First-principles data

tetragonal Mn2Au (103) covered by hexagonal TaS2 (0001), lattice match 2 / r2SCAN+rVV10 / work of separation: 1.95 J/m² / shortest distance across: 2.37 Å / contact potential: 1.62 eV